First-principles data

crystal & space group & case & functional & remark & result \\
\hline
NiZn2 & Cmcm & - & PBEsol, at 300 K with vibrations & - & V(300 K) from PBEsol including phonons 12.32 Å3/atom \\
NiMnCr2O6 & R3 & (0001)-oriented surface & r2SCAN+U & may be polar & γ_surf 1.50 J/m² \\